Calculated properties

According to r²SCAN, orthorhombic Ca2PF in Pmmn, #59 has an electron mass in the lightest direction of 0.24 mₑ, an electron mass in the heaviest direction of 5.42 mₑ, a density-of-states mass of the electrons of 0.61 mₑ, an electrons' distance to the next band at their edge of 0.31 eV, an electrons' least distance to the next band, among the states near their edge of 0.24 eV and a distance from the electrons' edge to the other spin's of 0.00 eV.

At the r2SCAN+rVV10 level, MgGa2S4 in I-4 shows an electron mass in the lightest direction of 0.29 mₑ, an electron mass in the heaviest direction of 0.35 mₑ, a density-of-states mass of the electrons of 0.30 mₑ, an electrons' distance to the next band at their edge of 0.34 eV, an electrons' least distance to the next band, among the states near their edge of 0.31 eV and a hole mass in the lightest direction of 1.38 mₑ.

At the r²SCAN level, orthorhombic Gd2OsO7 in Cmcm, #63 shows an electron mass in the lightest direction of 2.77 mₑ, a density-of-states mass of the electrons of 5.00 mₑ, an electrons' distance to the next band at their edge of 0.10 eV, an electrons' least distance to the next band, among the states near their edge of 0.07 eV, a distance from the electrons' edge to the other spin's of 0.00 eV and a hole mass in the lightest direction of 1.06 mₑ.

At the r²SCAN level, cubic LuScF6 in Fm-3m, #225 shows an electron mass in the lightest direction of 2.92 mₑ, an electron mass in the heaviest direction of 2.92 mₑ, a density-of-states mass of the electrons of 10.40 mₑ, an electrons' distance to the next band at their edge of 0.00 eV, an electrons' least distance to the next band, among the states near their edge of 0.00 eV and a hole mass in the lightest direction of 10.98 mₑ.

According to r²SCAN, rhombohedral AlCmO3 in R-3c, #167 has an electron mass in the lightest direction of 10 mₑ, an electron mass in the heaviest direction of 17.54 mₑ, a density-of-states mass of the electrons of 28.04 mₑ, an electrons' distance to the next band at their edge of 0.12 eV, an electrons' least distance to the next band, among the states near their edge of 0.00 eV and a hole mass in the lightest direction of 1.97 mₑ.

According to r2SCAN+rVV10, orthorhombic Ti2TaO6Br in Cmcm, #63 has an electron mass in the lightest direction of 0.49 mₑ, a density-of-states mass of the electrons of 1.04 mₑ, an electrons' distance to the next band at their edge of 0.16 eV, an electrons' least distance to the next band, among the states near their edge of 0.12 eV, a hole mass in the lightest direction of 0.96 mₑ and a density-of-states mass of the holes of 6.04 mₑ.

According to r²SCAN, monoclinic LuTaO4 (lutetium tantalate) in P21, #4 has an electron mass in the lightest direction of 1.07 mₑ, an electron mass in the heaviest direction of 3.57 mₑ, a density-of-states mass of the electrons of 3.31 mₑ, an electrons' distance to the next band at their edge of 0.00 eV, an electrons' least distance to the next band, among the states near their edge of 0.00 eV and a hole mass in the lightest direction of 1.64 mₑ.

According to r2SCAN+U, Ac2NiMnO6 in Fm-3m has an electron mass in the lightest direction of 0.73 mₑ, an electron mass in the heaviest direction of 0.73 mₑ, a density-of-states mass of the electrons of 1.00 mₑ, an electrons' distance to the next band at their edge of 1.92 eV, an electrons' least distance to the next band, among the states near their edge of 1.72 eV and a hole mass in the lightest direction of 0.69 mₑ.